Computed values

amorphous mixed oxide of indium, gallium and zinc in the atomic proportions 1:1:2, O atom (bonded to 1 In and 3 Zn; 2.66 Å from the defect) at interstitial H (charge +1; as a hydroxyl; nearest metals Ga at 2.5 Å, In at 2.7 Å, Zn at 2.7 Å, Zn at 2.7 Å and Zn at 2.9 Å)
functional: LAK on r²SCAN geometries
remark: such values missed their lab check; a learned potential made the glass
electric quadrupole coupling constant C_Q of the O-17 nucleus: -2.70 MHz

amorphous In-Zn oxide (In:Zn = 1:5), O atom (bonded to 1 In and 3 Zn at 1.89 to 2.23 Å), defect-free, quenched sample 6
functional: HSE06 on r²SCAN geometries
remark: such values missed their lab check; a learned potential made the glass
electric quadrupole coupling constant C_Q of the O-17 nucleus: 5.18 MHz

amorphous mixed oxide of indium, gallium and zinc in the atomic proportions 3:2:1, O atom (bonded to 1 In and 2 Ga; 2.99 Å from the defect) at an O vacancy holding one H (charge +1; as H on metal; the missing O was bonded to 1 In, 1 Ga and 1 Zn; nearest metals Ga at 1.8 Å, Zn at 1.9 Å, In at 2.3 Å, Ga at 3.2 Å and Ga at 3.5 Å)
functional: HSE06 on r²SCAN geometries
remark: such values missed their lab check; a learned potential made the glass; the sign means little, as η is near 1
electric quadrupole coupling constant C_Q of the O-17 nucleus: 4.61 MHz

amorphous In-Ga-O with In:Ga = 1:2, O atom (bonded to 1 In and 2 Ga; 2.99 Å from the defect) at an O vacancy holding one H (charge -1; as H on metal; the missing O was bonded to 1 In and 2 Ga; nearest metals Ga at 1.7 Å, Ga at 1.9 Å, In at 2.2 Å, In at 3.2 Å and Ga at 3.5 Å)
functional: HSE06 on r²SCAN geometries
remark: such values missed their lab check; a learned potential made the glass; the structure isn't a minimum in HSE06; metals trap two of the electrons, and in HSE06 such forms are almost never as stable as charge +1
electric quadrupole coupling constant C_Q of the O-17 nucleus: -4.82 MHz

amorphous Ga-Zn-O with Ga:Zn = 1:1, O atom (bonded to 2 Ga and 1 Zn; 3.88 Å from the defect) at an O vacancy holding one H (charge -1; as H on metal; the missing O was bonded to 1 Ga and 3 Zn; nearest metals Zn at 1.7 Å, Zn at 1.9 Å, Ga at 2.2 Å, Zn at 2.6 Å and Ga at 3.2 Å)
functional: LAK on r²SCAN geometries
remark: such values missed their lab check; a learned potential made the glass; metals trap two of the electrons
electric quadrupole coupling constant C_Q of the O-17 nucleus: -3.69 MHz

amorphous In-Ga-O with In:Ga = 3:1, O atom (bonded to 3 In and 1 Ga; 3.21 Å from the defect) at interstitial H (charge -1; as H on metal; nearest metals In at 1.8 Å, In at 1.9 Å, In at 3.0 Å, In at 3.1 Å and In at 3.1 Å)
functional: HSE06 on r²SCAN geometries
remark: such values missed their lab check; a learned potential made the glass; usually not the lowest form at this charge
electric quadrupole coupling constant C_Q of the O-17 nucleus: 1.57 MHz

amorphous In-Ga oxide (In:Ga = 1:1), O atom (bonded to 2 In and 1 Ga; 3.48 Å from the defect) at an O vacancy (charge +2; the missing O was bonded to 3 Ga; nearest metals Ga at 2.2 Å, Ga at 2.2 Å, Ga at 2.8 Å, Ga at 2.9 Å and Ga at 3.5 Å)
functional: r²SCAN
remark: such values missed their lab check; a learned potential made the glass
electric quadrupole coupling constant C_Q of the O-17 nucleus: 5.11 MHz
asymmetry η_Q of the quadrupole coupling tensor: 0.15

amorphous In-Zn-O with In:Zn = 1:1, O atom (bonded to 1 In and 3 Zn; 3.33 Å from the defect) at interstitial H (charge -1; as a hydroxyl; nearest metals Zn at 2.5 Å, Zn at 2.6 Å, Zn at 2.7 Å, In at 2.9 Å and Zn at 3.2 Å)
functional: LAK on r²SCAN geometries
remark: such values missed their lab check; a learned potential made the glass; it may ionize in a larger cell; metals trap two of the electrons, and in HSE06 such forms are almost never as stable as charge +1
electric quadrupole coupling constant C_Q of the O-17 nucleus: -1.55 MHz

a-InGaZnO₄ (cooling rate 3 K/ps), O atom (bonded to 1 In and 2 Ga; 2.71 Å from the defect) at an O vacancy holding one H (charge -1; as H on metal; the missing O was bonded to 2 In and 1 Zn; nearest metals In at 1.8 Å, In at 1.9 Å, Zn at 2.2 Å, Ga at 3.3 Å and Zn at 3.5 Å)
functional: HSE06 on r²SCAN geometries
remark: such values missed their lab check; a learned potential made the glass; it may ionize in a larger cell; metals trap two of the electrons, and in HSE06 such forms are almost never as stable as charge +1
electric quadrupole coupling constant C_Q of the O-17 nucleus: 5.81 MHz

amorphous mixed oxide of indium, gallium and zinc in the atomic proportions 3:1:1, O atom (bonded to 2 In and 1 Ga at 1.83 to 2.26 Å), defect-free, quenched sample 6
functional: HSE06 on r²SCAN geometries
remark: such values missed their lab check; a learned potential made the glass; the sign means little, as η is near 1
electric quadrupole coupling constant C_Q of the O-17 nucleus: 4.80 MHz

amorphous Ga-Zn oxide (Ga:Zn = 5:1), O atom (neighbours Ga at 1.78 Å (which has 4 O), Zn at 1.95 Å (5 O), Zn at 1.97 Å (4 O); 3.54 Å from the defect) at an O vacancy (charge 0; the missing O was bonded to 3 Ga and 1 Zn; nearest metals Ga at 1.6 Å, Ga at 1.8 Å, Ga at 2.1 Å, Zn at 2.7 Å and Ga at 3.5 Å)
functional: r²SCAN
remark: such values missed their lab check; a learned potential made the glass
electric quadrupole coupling constant C_Q of the O-17 nucleus: -4.91 MHz
asymmetry η_Q of the quadrupole coupling tensor: 0.88

amorphous In-Zn oxide (In:Zn = 2:1), O atom (bonded to 3 In and 1 Zn at 2.08 to 2.24 Å), defect-free, quenched sample 5
functional: HSE06 on r²SCAN geometries
remark: such values missed their lab check; a learned potential made the glass; the sign means little, as η is near 1
electric quadrupole coupling constant C_Q of the O-17 nucleus: -2.31 MHz

amorphous In-Ga-Zn oxide (In:Ga:Zn = 2:3:1), O atom (bonded to 2 In and 2 Zn; 3.74 Å from the defect) at an O vacancy (charge +2; the missing O was bonded to 1 In and 2 Ga; nearest metals Ga at 1.9 Å, In at 2.0 Å, Ga at 2.2 Å, In at 2.9 Å and Ga at 3.6 Å)
functional: HSE06 on r²SCAN geometries
remark: such values missed their lab check; a learned potential made the glass; includes a lasting rearrangement of the glass
electric quadrupole coupling constant C_Q of the O-17 nucleus: -2.01 MHz

amorphous mixed oxide of indium, gallium and zinc in the atomic proportions 3:1:2, O atom (bonded to 2 Ga and 1 Zn; to 1 In, 2 Ga and 1 Zn without the defect; 2.56 Å from the defect) at an O vacancy with one H 2.8 Å away (charge -1; as H on metal; the missing O was bonded to 1 In, 1 Ga and 2 Zn; the metals nearest to the vacant site are Ga at 1.5 Å, In at 1.8 Å, Zn at 2.7 Å, Zn at 2.9 Å and Zn at 3.0 Å)
functional: LAK on r²SCAN geometries
remark: such values missed their lab check; a learned potential made the glass; it may ionize in a larger cell; metals trap two of the electrons, and in HSE06 such forms are almost never as stable as charge +1
electric quadrupole coupling constant C_Q of the O-17 nucleus: 4.23 MHz

amorphous Ga-Zn oxide (Ga:Zn = 2:1), O atom (bonded to 1 Ga and 2 Zn; 3.35 Å from the defect) at interstitial H (charge +1; as a hydroxyl; nearest metals Ga at 2.4 Å, Zn at 2.5 Å, Ga at 2.6 Å, Ga at 3.0 Å and Ga at 3.1 Å)
functional: LAK on r²SCAN geometries
remark: such values missed their lab check; a learned potential made the glass; the sign means little, as η is near 1
electric quadrupole coupling constant C_Q of the O-17 nucleus: 4.65 MHz

amorphous mixed oxide of indium, gallium and zinc in the atomic proportions 2:1:2, O atom (bonded to 1 In and 2 Ga at 1.84 to 2.20 Å), defect-free, quenched sample 5
functional: r²SCAN
remark: such values missed their lab check; a learned potential made the glass
electric quadrupole coupling constant C_Q of the O-17 nucleus: 5.51 MHz
asymmetry η_Q of the quadrupole coupling tensor: 0.23

amorphous In-Ga oxide (In:Ga = 2:1), O atom (bonded to 2 In and 2 Ga at 1.93 to 2.22 Å), defect-free, quenched sample 3
functional: HSE06 on r²SCAN geometries
remark: such values missed their lab check; a learned potential made the glass
electric quadrupole coupling constant C_Q of the O-17 nucleus: -2.42 MHz

amorphous mixed oxide of indium, gallium and zinc in the atomic proportions 1:4:1, O atom (bonded to 1 In and 2 Ga at 1.89 to 2.10 Å), defect-free, quenched sample 4
functional: r²SCAN
remark: such values missed their lab check; a learned potential made the glass
electric quadrupole coupling constant C_Q of the O-17 nucleus: 4.30 MHz
asymmetry η_Q of the quadrupole coupling tensor: 0.66

am-Ga₂O₃, O atom (bonded to 3 Ga; 3.33 Å from the defect) at interstitial H (charge +1; as a hydroxyl; nearest metals Ga at 2.4 Å, Ga at 2.7 Å, Ga at 3.1 Å, Ga at 3.3 Å and Ga at 3.3 Å)
functional: LAK on r²SCAN geometries
remark: such values missed their lab check; a learned potential made the glass
electric quadrupole coupling constant C_Q of the O-17 nucleus: 4.55 MHz

amorphous In-Zn-O with In:Zn = 5:1, O atom (bonded to 3 In and 1 Zn; 3.05 Å from the defect) at an O vacancy (charge 0; the missing O was bonded to 3 In; nearest metals In at 1.6 Å, In at 1.9 Å, In at 2.1 Å, In at 3.6 Å and In at 3.6 Å)
functional: LAK on r²SCAN geometries
remark: such values missed their lab check; a learned potential made the glass
electric quadrupole coupling constant C_Q of the O-17 nucleus: 1.87 MHz

amorphous mixed oxide of indium, gallium and zinc in the atomic proportions 4:1:1, O atom (bonded to 3 In at 2.08 to 2.14 Å), defect-free, quenched sample 5
functional: r²SCAN
remark: such values missed their lab check; a learned potential made the glass
electric quadrupole coupling constant C_Q of the O-17 nucleus: 4.16 MHz
asymmetry η_Q of the quadrupole coupling tensor: 0.26

amorphous Ga-Zn oxide (Ga:Zn = 1:2), O atom (bonded to 1 Ga and 2 Zn; 3.36 Å from the defect) at an O vacancy holding one H (charge -1; as H on metal; the missing O was bonded to 2 Ga and 1 Zn; nearest metals Zn at 1.8 Å, Ga at 1.9 Å, Ga at 2.1 Å, Zn at 2.7 Å and Ga at 3.4 Å)
functional: LAK on r²SCAN geometries
remark: such values missed their lab check; a learned potential made the glass; metals trap two of the electrons, and in HSE06 such forms are almost never as stable as charge +1
electric quadrupole coupling constant C_Q of the O-17 nucleus: 4.94 MHz

amorphous Ga-Zn-O with Ga:Zn = 1:5, O atom (bonded to 4 Zn; 3.47 Å from the defect) at an O vacancy with one H 2.3 Å away (charge -1; as H on metal; the missing O was bonded to 2 Ga and 1 Zn; the metals nearest to the vacant site are Ga at 1.6 Å, Ga at 1.8 Å, Zn at 2.5 Å, Zn at 2.9 Å and Zn at 3.3 Å)
functional: LAK on r²SCAN geometries
remark: such values missed their lab check; a learned potential made the glass; metals trap two of the electrons, and in HSE06 such forms are almost never as stable as charge +1
electric quadrupole coupling constant C_Q of the O-17 nucleus: -1.47 MHz

amorphous In-Ga-O with In:Ga = 1:5, O atom (bonded to 1 In and 2 Ga; 3.11 Å from the defect) at interstitial H (charge -1; as a hydroxyl; nearest metals Ga at 2.6 Å, In at 2.7 Å, Ga at 2.8 Å, Ga at 3.1 Å and Ga at 3.2 Å)
functional: LAK on r²SCAN geometries
remark: such values missed their lab check; a learned potential made the glass; metals trap two of the electrons, and in HSE06 such forms are almost never as stable as charge +1; includes a lasting rearrangement of the glass
electric quadrupole coupling constant C_Q of the O-17 nucleus: 4.19 MHz